DFT results

crystal & symmetry & functional & remark & formation energy per atom [eV/atom] \\
\hline
ordered Sn0.25Ge0.625Si0.125 & R3m, rhombohedral & DFT-LDA & - & 0.07 \\
potassium beryllium antimonide (KBeSb) & P63mc, hexagonal & r2SCAN+rVV10 & doubtful: it includes the strain energy of another functional's geometry & -0.22 \\
indium gallium aluminum arsenide (InGaAlAs3) & Fdd2, orthorhombic & PBE+D3(BJ) & doubtful: it includes the strain energy of another functional's geometry & -0.31 \\
calcium lead titanium oxide (CaPbTi2O6) & I-42m, tetragonal & GGA-PBE & doubtful: it includes the strain energy of another functional's geometry & -2.66 \\
ordered In0.5Sc0.25Al0.25N & P3m1, trigonal & PET-MAD-S 1.6 (machine-learned potential) & - & -0.87 \\
HfSSe & P2/m & r2SCAN+rVV10 & doubtful: it includes the strain energy of another functional's geometry & -1.72 \\
barium telluride (Ba2Te3) & I41md, tetragonal & GGA-PBE & - & -1.36 \\
strontium lead titanium oxide (SrPbTi2O6) & Amm2, orthorhombic & revPBE & - & -2.69 \\